First-principles data

At the r2SCAN level, a Ga atom (bonded to 5 O; 3.88 Å from the defect) at interstitial H (charge -1; as H on metal; nearest metals Ga at 1.6 Å, Ga at 1.6 Å, Ga at 2.9 Å, Ga at 3.0 Å and Ga at 3.3 Å) in non-crystalline Ga-Zn oxide of metal composition Ga:Zn = 5:1 (remark: not checked against measurements; a learned potential made the glass; usually not the lowest form at this charge; without the cell's charged background, about 0.2 eV higher per unit of positive charge; with the core hole its sign may differ) shows an initial-state Ga 1s binding-energy shift (relative to its element's mean in the defect-free film) of -0.12 eV and an initial-state Ga 1s binding-energy shift (relative to the same atom without the defect) of 0.13 eV.